Computed values

[r2SCAN+SOC] Ca₂Ir₂GaSi (P4mm), Mg at the Ca position (8-fold site), 1 in 8 (remark: doubtful: it includes the strain energy of another functional's geometry): energy of substitution = 0.70 eV